Computed values

beta-Si$_{3}$N$_{4}$, B substituting for Si complexed with C substituting for N, charge 0, on the N site with 3 Si at 1.73 Å, atom: C with 1 B at 1.75 Å, 1 N at 1.87 Å and 2 Si at 1.89 Å, part of the defect by PBEsol ΔSCF on r²SCAN geometries (remark: such values missed their lab check) -> C 1s XPS chemical shift vs. C on the Si site (q = 0) -4.93 eV
p(2×2) asymmetric-dimer reconstruction of clean Si(100), C atom (bonded to H and 2 C; one of 2 alike) of intact adsorbed Pt(MeCp)Me3, adsorption density 0.85 nm⁻² by HSE06 ΔSCF on r²SCAN+rVV10 geometries (remark: not checked against measurements; partly dissociated, with a bond stretched by over 18%; at best metastable, as a reacted form is lower; less sure, as electrons probably drifted into a level that the hole pulls down) -> core-level C 1s binding-energy shift (relative to C bonded to H, 2 C and Pt in gaseous Pt(MeCp)Me3, 1.42, 1.43 and 2.33 Å from its heavy neighbours) -1.07 eV
clean (110) surface of NiAl, C atom (in CF; bonded to F, and to 2 Ni and 2 Al of the surface) of reacted CF2 (split into CF (on Al and Ni) and F (on Al)), adsorption density 1.08 nm⁻² by RPBE ΔSCF on r²SCAN+rVV10 geometries (remark: not checked against measurements; other products may be lower) -> carbon 1s core-electron binding energy shift (ΔCEBE) from C bonded to 2 F in gaseous CF$_{2}$, after addition of the work function of the surface without adsorbate -8.78 eV
structurally distorted (100)-oriented cubic TaN with a bare surface, C atom (in CH3; bonded to 3 H, and to Ta of the surface; one of 2 alike) of reacted InMe3 (split into CH3In (on Ta) and 2 × CH3 (on Ta)), adsorption density 0.65 nm⁻² by PBEsol ΔSCF on r²SCAN+rVV10 geometries (remark: not checked against measurements; the thin slab distorts; the surface is metastable, as it has a lower form; the slab is probably too thin, so it may be 0.4 eV off; other products may be lower) -> C 1s core-level shift relative to C bonded to 3 H and In in gas-phase InMe3, with the work function of the adsorbate-free surface added -2.29 eV
amorphous SiO$_{2}$ surface at a coverage of 4.1 Si-CH$_{3}$ groups per nm², C atom (in C6H10; bonded to 2 C, and to Si of the surface) of reacted 3-hexyne (turned into C7H13 (with CH3 from the slab, on Si)), adsorption density 0.69 nm⁻² by r²SCAN ΔSCF on r²SCAN+rVV10 geometries (remark: not checked against measurements; one small patch, and a learned potential made the glass; other products may be lower) -> core-level C 1s binding-energy shift (relative to C bonded to 2 C in gaseous hexyne) -1.24 eV, initial-state part of the C 1s shift (relative to C bonded to 2 C in gaseous hexyne) 0.07 eV, final-state (screening) part of the C 1s shift (relative to C bonded to 2 C in gaseous hexyne) -1.31 eV
bare Cu(111), C atom (in C5H5; bonded to H and 2 C) of reacted MgCp2 (split into C5H5Mg (on Cu) and C5H5 (on Cu)), coverage 1.14 per nm² by PBEsol ΔSCF on r²SCAN+rVV10 geometries (remark: not checked against measurements; other products may be lower) -> core-level C 1s binding-energy shift (relative to C bonded to H, 2 C and Mg in gaseous MgCp2, after adding the adsorbate-free surface's work function) -0.88 eV
Mo(110) slab with a p(2×1) array of O adatoms in threefold-coordinated hollows (½ monolayer), C atom (bonded to 3 H and C; one of 2 alike) of intact adsorbed AlMe2(OiPr), adsorption density 0.89 nm⁻² by RPBE ΔSCF on r²SCAN+rVV10 geometries (remark: not checked against measurements; at best metastable, as a reacted form is lower) -> core-level C 1s binding-energy shift (relative to C bonded to 3 H and C in gaseous AlMe2(OiPr), after adding the adsorbate-free surface's work function) -0.82 eV
amorphous Al$_{2}$O$_{3}$ surface with OH at an areal density of 7.2 nm⁻², C atom (bonded to 3 H and Al) of intact adsorbed AlMeCl2, adsorption density 0.90 nm⁻² by PBEsol ΔSCF on r²SCAN+rVV10 geometries (remark: not checked against measurements; one small patch, and a learned potential made the glass; the surface is metastable, as it has a lower form) -> core-level C 1s binding-energy shift (relative to C bonded to 3 H and Al in gaseous AlMeCl2) -1.66 eV
clean (100) surface of TiN, C atom (bonded to F and 2 C; one of 2 alike) of intact adsorbed hexafluorobutadiene, adsorption density 0.86 nm⁻² by RPBE ΔSCF on r²SCAN+rVV10 geometries (remark: not checked against measurements; partly dissociated, with a bond stretched by over 18%; at best metastable, as a reacted form is lower) -> core-level C 1s binding-energy shift (relative to C bonded to 2 C and F in gaseous C4F6, after adding the adsorbate-free surface's work function) -4.87 eV
a-HfO$_{2}$ (6.7 F/nm²), C atom (bonded to 2 C and N) of intact adsorbed aniline, adsorption density 0.84 nm⁻² by HSE06 ΔSCF on r²SCAN+rVV10 geometries (remark: not checked against measurements; one small patch, and a learned potential made the glass; the surface is metastable, as it has a lower form) -> C 1s BE shift from C bonded to N and 2 C in aniline vapor 0.76 eV
4H-SiC, S substituting for Si, 4H polytype, charge +2, on the Si site with 4 C at 1.88 to 1.89 Å, atom: C with 1 S at 1.80 Å and 3 Si at 1.95 to 1.96 Å, 1.8 Å from the defect by HSE06 ΔSCF on r²SCAN geometries (remark: such values missed their lab check) -> C 1s BE shift referenced to the same crystallographic site in the pristine host 2.38 eV, C 1s core-level binding energy shift relative to the average over C sites in the perfect crystal 2.35 eV
Ru(0001) surface with a 1/4 ML p(2×2) oxygen adlayer in hcp hollow sites, C atom (bonded to 3 H and N; one of 8 alike) of intact adsorbed Ti(NMe2)4, adsorption density 0.99 nm⁻² by r²SCAN ΔSCF on r²SCAN+rVV10 geometries (remark: not checked against measurements) -> C 1s binding energy shift with respect to C bound to 3 H and one N in gas-phase TDMAT (work function of the adsorbate-free surface added) -0.44 eV, initial-state part of the C 1s shift (relative to C bonded to 3 H and N in gaseous Ti(NMe2)4, after adding the adsorbate-free surface's work function) 1.84 eV, final-state (screening) part of the C 1s shift (relative to C bonded to 3 H and N in gaseous Ti(NMe2)4, after adding the adsorbate-free surface's work function) -2.28 eV
hydroxyl-covered anatase TiO$_{2}$(001) with a terminal OH density of 4.7 × 10¹⁴ cm⁻², C atom (in C6H19N2Si, which has no bond to the surface; bonded to 3 H and N; C-N 1.49 Å; one of 3 alike) of reacted SiMe2(NMe2)2 (turned into C6H19N2Si (with H from the slab, with no bond to the surface)), adsorption density 0.78 nm⁻² by HSE06 ΔSCF on r²SCAN+rVV10 geometries (remark: not checked against measurements; the real surface's full reconstruction is left out; other products may be lower) -> C 1s BE shift referenced to C attached to 3 H and one N in BDMADMS vapor 1.04 eV
clean (10-10) surface of AlN, C atom (bonded to 3 H and C) of intact adsorbed EtSH, adsorption density 1.08 nm⁻² by r²SCAN ΔSCF on r²SCAN+rVV10 geometries (remark: not checked against measurements; at best metastable, as a reacted form is lower) -> C 1s binding energy shift relative to C bonded to 3 H and C in gas-phase ethanethiol -0.42 eV, initial-state part of the C 1s shift (relative to C bonded to 3 H and C in gaseous EtSH) 0.74 eV, final-state (screening) part of the C 1s shift (relative to C bonded to 3 H and C in gaseous EtSH) -1.16 eV
bare RuAl(110), C atom (bonded to H, 2 C and Ru; one of 3 alike) of intact adsorbed (2,4-dimethylpentadienyl)(ethylcyclopentadienyl)ruthenium, coverage 1.00 per nm² by RPBE ΔSCF on r²SCAN+rVV10 geometries (remark: not checked against measurements; partly dissociated, with a bond stretched by over 18%) -> core-level C 1s binding-energy shift (relative to C bonded to H, 2 C and Ru in gaseous Ru(EtCp)(dmpd), 1.43, 1.43 and 2.20 Å from its heavy neighbours, after adding the adsorbate-free surface's work function) -1.21 eV
bare Co(0001) slab, C atom (in C7H10Pt; bonded to H and 2 C; one of 2 alike) of reacted Pt(MeCp)Me3 (split into C7H10Pt (on Co) and 2 × CH3 (on Co)), adsorption density 1.19 nm⁻² by r²SCAN ΔSCF on r²SCAN+rVV10 geometries (remark: not checked against measurements; other products may be lower) -> core-level C 1s binding-energy shift (relative to C bonded to H, 2 C and Pt in gaseous Pt(MeCp)Me3, 1.42, 1.43 and 2.33 Å from its heavy neighbours, after adding the adsorbate-free surface's work function) -1.31 eV, initial-state part of the C 1s shift (relative to C bonded to H, 2 C and Pt in gaseous Pt(MeCp)Me3, 1.42, 1.43 and 2.33 Å from its heavy neighbours, after adding the adsorbate-free surface's work function) 0.88 eV, final-state (screening) part of the C 1s shift (relative to C bonded to H, 2 C and Pt in gaseous Pt(MeCp)Me3, 1.42, 1.43 and 2.33 Å from its heavy neighbours, after adding the adsorbate-free surface's work function) -2.19 eV
bare, unpassivated NiSi(010) (space group No. 62, Pnma setting, b shortest), C atom (in C8H13Pt; bonded to 3 H and Pt; C-Pt 2.07 Å) of reacted Pt(MeCp)Me3 (split into C8H13Pt (on Si) and CH3 (on Si)), adsorption density 0.89 nm⁻² by PBEsol ΔSCF on r²SCAN+rVV10 geometries (remark: not checked against measurements; the thin slab distorts; the surface is metastable, as it has a lower form; other products may be lower) -> C 1s core-level shift (CLS) referenced to C bonded to 3 H and Pt in a free MeCpPtMe3 molecule, with the adsorbate-free substrate's work function added -0.66 eV
amorphous InGaZnO$_{4}$ surface with OH at an areal density of 6.9 nm⁻², C atom (bonded to 3 H and C) of intact adsorbed EtOH, adsorption density 0.86 nm⁻² by HSE06 ΔSCF on r²SCAN+rVV10 geometries (remark: not checked against measurements; one small patch, and a learned potential made the glass; the surface is metastable, as it has a lower form) -> core-level C 1s binding-energy shift (relative to C bonded to 3 H and C in gaseous EtOH) -0.81 eV
bare Ir(111) slab, C atom (bonded to 3 H and N; one of 8 alike) of intact adsorbed Hf(NMe2)4, adsorption density 0.98 nm⁻² by RPBE ΔSCF on r²SCAN+rVV10 geometries (remark: not checked against measurements) -> C 1s XPS chemical shift vs. C bonded to 3 H and N in tetrakis(dimethylamido)hafnium vapor with the work function of the adsorbate-free surface added -0.79 eV
bare Rh(111), C atom (in C2H6Al; bonded to 3 H and Al, and to Rh of the surface) of reacted AlHMe2 (split into C2H6Al (on Rh) and H (on Rh)), coverage 1.01 per nm² by PBEsol ΔSCF on r²SCAN+rVV10 geometries (remark: not checked against measurements; other products may be lower) -> core-level C 1s binding-energy shift (relative to C bonded to 3 H and Al in gaseous AlHMe2, after adding the adsorbate-free surface's work function) -0.95 eV
clean C54-TiSi$_{2}$(001) slab, C atom (in C3H9Si; bonded to 3 H and Si; one of 2 alike) of reacted SiHMe3 (split into C3H9Si (on Si and Ti) and H (on Si and Ti)), adsorption density 0.64 nm⁻² by r²SCAN ΔSCF on r²SCAN+rVV10 geometries (remark: not checked against measurements; the thin slab distorts; the surface is metastable, as it has a lower form; other products may be lower) -> core-level C 1s binding-energy shift (relative to C bonded to 3 H and Si in gaseous SiHMe3, after adding the adsorbate-free surface's work function) -1.70 eV, initial-state part of the C 1s shift (relative to C bonded to 3 H and Si in gaseous SiHMe3, after adding the adsorbate-free surface's work function) 0.46 eV, final-state (screening) part of the C 1s shift (relative to C bonded to 3 H and Si in gaseous SiHMe3, after adding the adsorbate-free surface's work function) -2.16 eV
ZrO$_{2}$(-111) (monoclinic, hydroxylated, bridging OH at 4.5 nm⁻²), C atom (in C2F3O2; bonded to 3 F and C) of reacted CF3COOH (split into C2F3O2 (on Zr) and H (on O)), adsorption density 0.75 nm⁻² by HSE06 ΔSCF on r²SCAN+rVV10 geometries (remark: not checked against measurements; other products may be lower; less sure, as electrons probably drifted into a level that the hole pulls down) -> C 1s binding energy shift relative to C bonded to 3 F and C in gas-phase CF$_{3}$COOH -1.59 eV
CuAu-I ordered In$_{0.5}$Ga$_{0.5}$As (P-4m2), C substituting for As complexed with C substituting for As, In and Ga in alternate (001) planes (the real alloy is mostly random), charge +2, atom: C with 1 C at 1.26 Å and 1 Ga at 2.03 Å, part of the defect by PBEsol ΔSCF on r²SCAN geometries (remark: such values missed their lab check; one k-point can split like atoms by about 0.3 eV; less sure, as charge may have moved towards the hole) -> C 1s XPS chemical shift vs. C on the As site (q = -1) 1.35 eV
C (Fd-3m), substitutional S impurity complexed with an interstitial H atom, charge +1, atom: C with 3 C at 1.51 to 1.56 Å and 1 S at 1.71 Å, 1.7 Å from the defect by r²SCAN ΔSCF (remark: such values missed their lab check) -> C 1s core-electron binding energy shift (ΔCEBE) relative to the pristine lattice 0.97 eV, initial-state component of the carbon 1s XPS chemical shift, referenced to the defect-free host 1.22 eV, ΔE$_{B}$(C 1s) due to final-state effects (vs. the pristine host) -0.25 eV